Computed values

- Y3Pd2Cu [P21/m]: r²SCAN imaginary dielectric function ε$_{2}$ (interband only) at 3 eV 8.5, imaginary dielectric function ε$_{2}$ (interband only) at 5 eV 6.5
- Al$_{3}$Pd$_{3}$Y$_{2}$Ca [Amm2, No. 38]: r²SCAN imaginary dielectric function ε$_{2}$ (interband only) at 0.5 eV 78, imaginary dielectric function ε$_{2}$ (interband only) at 0.75 eV 49, imaginary dielectric function ε$_{2}$ (interband only) at 1 eV 30, imaginary dielectric function ε$_{2}$ (interband only) at 1.25 eV 21, imaginary dielectric function ε$_{2}$ (interband only) at 1.5 eV 14, imaginary dielectric function ε$_{2}$ (interband only) at 2 eV 11
- ZnRhNb$_{2}$ [Pmmm, No. 47]: r²SCAN imaginary dielectric function ε$_{2}$ (interband only) at 0.5 eV 63, imaginary dielectric function ε$_{2}$ (interband only) at 0.75 eV 51, imaginary dielectric function ε$_{2}$ (interband only) at 1 eV 33, imaginary dielectric function ε$_{2}$ (interband only) at 1.25 eV 29, imaginary dielectric function ε$_{2}$ (interband only) at 1.5 eV 31, imaginary dielectric function ε$_{2}$ (interband only) at 2 eV 25
- AuPtCa$_{4}$ [P4/mmm, No. 123]: r²SCAN imaginary dielectric function ε$_{2}$ (interband only) at 0.5 eV 23, imaginary dielectric function ε$_{2}$ (interband only) at 0.75 eV 27, imaginary dielectric function ε$_{2}$ (interband only) at 1 eV 25, imaginary dielectric function ε$_{2}$ (interband only) at 1.25 eV 22, imaginary dielectric function ε$_{2}$ (interband only) at 1.5 eV 26, imaginary dielectric function ε$_{2}$ (interband only) at 2 eV 16
- ordered Hf$_{1.5}$Zr$_{0.5}$Co [Pmc2$_{1}$, No. 26]: r²SCAN imaginary dielectric function ε$_{2}$ (interband only) at 3 eV 20, imaginary dielectric function ε$_{2}$ (interband only) at 5 eV 10
- Sr2Ni6B [Fm-3m]: r²SCAN imaginary dielectric function ε$_{2}$ (interband only) at 0.5 eV 12, imaginary dielectric function ε$_{2}$ (interband only) at 0.75 eV 32, imaginary dielectric function ε$_{2}$ (interband only) at 1 eV 52, imaginary dielectric function ε$_{2}$ (interband only) at 1.25 eV 36, imaginary dielectric function ε$_{2}$ (interband only) at 1.5 eV 14, imaginary dielectric function ε$_{2}$ (interband only) at 2 eV 14
- Bi$_{3}$P [R3m, No. 160]: r2SCAN+rVV10 imaginary dielectric function ε$_{2}$ (interband only) at 0.5 eV 89, imaginary dielectric function ε$_{2}$ (interband only) at 0.75 eV 63, imaginary dielectric function ε$_{2}$ (interband only) at 1 eV 56, imaginary dielectric function ε$_{2}$ (interband only) at 1.25 eV 57, imaginary dielectric function ε$_{2}$ (interband only) at 1.5 eV 54, imaginary dielectric function ε$_{2}$ (interband only) at 2 eV 45
- Ni2ZrGa [P63/mmc]: r²SCAN imaginary dielectric function ε$_{2}$ (interband only) at 0.5 eV 21, imaginary dielectric function ε$_{2}$ (interband only) at 0.75 eV 36, imaginary dielectric function ε$_{2}$ (interband only) at 1 eV 21, imaginary dielectric function ε$_{2}$ (interband only) at 1.25 eV 17, imaginary dielectric function ε$_{2}$ (interband only) at 1.5 eV 16, imaginary dielectric function ε$_{2}$ (interband only) at 2 eV 12
- Al$_{2}$NiSi [Pnma, No. 62]: r²SCAN imaginary dielectric function ε$_{2}$ (interband only) at 3 eV 21, imaginary dielectric function ε$_{2}$ (interband only) at 5 eV 11
- Ca3MgGa [Cmcm]: r²SCAN imaginary dielectric function ε$_{2}$ (interband only) at 3 eV 6.7, imaginary dielectric function ε$_{2}$ (interband only) at 5 eV 2.3
- PtY$_{2}$Si$_{2}$ [P4/mbm, No. 127]: r²SCAN imaginary dielectric function ε$_{2}$ (interband only) at 0.5 eV 21, imaginary dielectric function ε$_{2}$ (interband only) at 0.75 eV 17, imaginary dielectric function ε$_{2}$ (interband only) at 1 eV 14, imaginary dielectric function ε$_{2}$ (interband only) at 1.25 eV 14, imaginary dielectric function ε$_{2}$ (interband only) at 1.5 eV 15, imaginary dielectric function ε$_{2}$ (interband only) at 2 eV 25
- YZrAs [I4/mmm]: r²SCAN imaginary dielectric function ε$_{2}$ (interband only) at 3 eV 10, imaginary dielectric function ε$_{2}$ (interband only) at 5 eV 10